Task: estimate the HSE result for perovskite GdScO₃.
Answer: computed E_g^dir 6.22 eV, ρ_calc 6.65 g cm⁻³ and energy above the convex hull of competing phases 8 meV atom⁻¹
As measured, it has a density of 6.638 g/cm³ (perovskite, from unit-cell volume).

Q: What does HSE give for RbCr3O8 (C2/m)?
A: The computed E_g^dir is 3.39 eV, the ρ_calc is 3.16 g cm⁻³ and the energy above the convex hull of competing phases is 2 meV atom⁻¹.